{"formula": "ordered FeSe0.5S0.5", "case": "nanosheet", "xc": "PBE", "remark": "doubtful: the cell and its end members may not have kept one structure", "alloy formation energy referenced to the corresponding FeS and FeSe sheets [meV per atom]": -4.661}